Simulation summary

cubic diamond (carbon), substitutional N atom ($\mathrm{N_{C}}$), 1 in 54 | GGA-PBE | lattice parameter a 3.578 Å | average distance from the impurity site to the 4 nearest atoms 1.605 Å | volume change per atom 0.365 %
Hf$_{2}$CN [#166], under -0.5% of biaxial strain in the (0001) plane ({111} on the underlying cubic axes) | GGA-PBEsol | lattice parameter a 3.206 Å | c 31.57 Å
Al$_{5}$Cu$_{4}$Fe [#123] | GGA-PBEsol | lattice parameter a 2.919 Å | c 14.73 Å
LiNbO3-type lithium tantalate, Mg substituting for Li ($\mathrm{Mg_{Li}}$), 1 in 8 | r²SCAN | lattice parameter a 5.157 Å | c 13.86 Å | average distance from the impurity site to the 6 nearest atoms 2.105 Å | volume change per atom 1.079 %
Al$_{6}$Co$_{5}$Ru [#123] | GGA-PBE | lattice parameter a 4.076 Å | c 8.638 Å
ordered W$_{0.5}$Mo$_{0.5}$S$_{2}$ [#164], Re substituting for Mo ($\mathrm{Re_{Mo}}$), 1 in 8 | PBE+D3(BJ) | lattice parameter a 3.150 Å | c 24.18 Å | average distance from the impurity site to the 6 nearest atoms 2.391 Å | volume change per atom -0.341 %
SnTiSe [#156], P substituting for Se ($\mathrm{P_{Se}}$), 1 in 9 | GGA-PBEsol | lattice parameter a 3.339 Å | c 6.248 Å | average distance from the impurity site to the 3 nearest atoms 2.426 Å | volume change per atom -1.062 %
NbTi$_{2}$CAs$_{2}$ [#156], Mn substituting for Ti ($\mathrm{Mn_{Ti}}$) (6-fold site), 1 in 8 | GGA-PBEsol | lattice parameter a 3.279 Å | c 9.248 Å | average distance from the impurity site to the 6 nearest atoms 2.440 Å | volume change per atom -1.813 %